Computed values

formula, case, method, remark, min. Si-Si bond distance [Å], largest bond length d(Si–Si) [Å], bond length between surface Si and adsorbate O [Å]
Si(110) slab with every first-layer Si singly terminated by H, "surface Si atom (bonded to 3 Si, and to O of the adsorbate; level with the adsorbate-free surface's top heavy atom) beside reacted HCOOH (turned into CH3O2 (with H from the slab, on Si)), 0.80 nm⁻² coverage", r2SCAN+rVV10, other products may be lower, 2.34, 2.35, 1.67